{"compound": "MoWCoNi4Cu", "space_group": "I4mm", "method": "PET-OMat-S (machine-learned potential)", "bulk elastic modulus [GPa]": 220}
{"compound": "ZrRhPdAl", "space_group": "I-4m2", "system": "neutral Pd-on-Rh antisite, 32-atom cell", "method": "OFR2", "remark": "doubtful: the average over energy may be far from the value at the Fermi level itself, and can even change the other way", "DOS within ~0.4 eV of EF [states/eV per atom]": 0.633}
{"compound": "KCN", "space_group": "Pmmn", "system": "(001) surface, 21.1 Å film", "method": "HSE06", "calculated minimum direct band gap [eV]": 6.571}
{"compound": "monoclinic IrBiP", "space_group": "P21/c", "system": "(010) surface, 9.4 Å film", "method": "PET-OMat-S (machine-learned potential)", "surface energy σ [J/m2]": 0.8}
{"compound": "tetragonal Sr2ScAg4Ge3", "space_group": "P-4m2", "method": "PBEsol", "DOS within ~0.4 eV of EF [states/eV per atom]": 0.462}
{"compound": "orthorhombic ordered Nb2Se0.5S0.5", "space_group": "Imma", "method": "HSE06+D3(BJ)", "DOS within ~0.4 eV of EF [states/eV per atom]": 0.399, "energy relative to the composition-weighted average of Nb2Se and Nb2S in their P4/nmm forms [meV/atom]": 10.81}
{"compound": "tetragonal ordered ZrPdAgIn0.5Al0.5", "space_group": "P-4m2", "system": "neutral point defect V_Al, 32-atom cell", "method": "PBEsol", "DOS within ~0.4 eV of EF [states/eV per atom]": 0.476}
{"compound": "trigonal NiRe2O8", "space_group": "P-3m1", "system": "point defect Mo_Re, 1 in 6", "method": "r2SCAN", "net spin magnetic moment per cell [μB]": 7, "maximum local spin moment [μB]": 1.813}